First-principles data

Sc on Hf's site in HfZrO4 in P-1 (an ordered alloy, in the growth that favours it most, with chemical potentials relative to the elements of -8.01 eV for Sc and -9.21 eV for Hf) was studied in r2SCAN with HSE06 band edges (remark: not checked against measurements), where its formation energy E_f of the defect with charge +1 for a Fermi level at the top of the valence band equals 0.93 eV, its formation energy E_f of the defect with charge -1 for a Fermi level at the top of the valence band equals 2.50 eV and its energy of defect formation with the Fermi level at the gap centre equals -0.19 eV.